At the phonons alone in r2SCAN, at 300 K level, Sc5S6 (C2/m) shows a r2SCAN electron mean free path at 300 K of 5.5 nm. At the phonons alone in r2SCAN, at 300 K level, MgAu5 (#189) shows a r2SCAN electron mean free path at 300 K of 16.8 nm. According to phonons alone in r2SCAN, at 300 K, Li2CuSn (#216) has a r2SCAN electron mean free path at 300 K of 15.7 nm. At the phonons alone in r2SCAN, at 300 K level, Ta2WCN2 (Amm2) shows a r2SCAN electron mean free path at 300 K of 22.1 nm. According to phonons alone in r2SCAN, at 300 K, LuNiCdIn4 (P4/mmm) has a r2SCAN electron mean free path at 300 K of 14.8 nm. At the phonons alone in r2SCAN, at 300 K level, L10 TiGa (P4/mmm) shows a r2SCAN electron mean free path at 300 K of 7.3 nm. According to phonons alone in r2SCAN, at 300 K, Th3RuAl3Si2 (#189) has a r2SCAN electron mean free path at 300 K of 4.6 nm. At the phonons alone in r2SCAN, at 300 K level, YCdGe (#139) shows a r2SCAN electron mean free path at 300 K of 14.2 nm.